DFT results

rutile SnO2, Ta_Sn–Zn_Sn center, charge +1, spin 1, about C1 symmetry, nucleus: Sn with 6 O at 2.03 to 2.07 Å, 4.7 Å from the atom with the most spin
functional: r2SCAN on HSE06 geometries
remark: the isotropic part lacks core polarization
a_iso(¹¹⁹Sn): 22.3 MHz
axial component b of the tin-119 hyperfine tensor (A∥ = A_iso + 2b): 0.17 MHz